Computed values

compound	space group	system	functional	remark	surface energy [J/m2]
NiCu3	R-3m	(11-20) surface, 7.5 Å film	r2SCAN	doubtful: it includes the strain energy of another functional's geometry	2.0
HfTiN₂ (110)	P4/mmm, #123	8.8 Å slab	PBE	-	1.4
NiCuAl2	P4/mmm	(110) surface, 6.2 Å film	LDA	-	1.6
InAl2Sb3	P3m1	(11-20) surface, 4.5 Å film	PET-MAD-S 1.6+D3(BJ) (machine-learned potential)	-	0.6
Heusler TiFe₂Sn (110)	Fm-3m, #225	6.3 Å slab	PBE	doubtful	2.0
NaMgF3	Pnma	(100) surface, 5.5 Å film	r2SCAN	doubtful: it includes the strain energy of another functional's geometry	0.7
GaAl₂P₃ (010)	Cc, #9	17.5 Å slab	optB88-vdW	doubtful: it includes the strain energy of another functional's geometry	1.0
HfRuTiN₃ (010)	Imm2, #44	4.1 Å slab	rev-vdW-DF2	doubtful: it includes the strain energy of another functional's geometry	1.7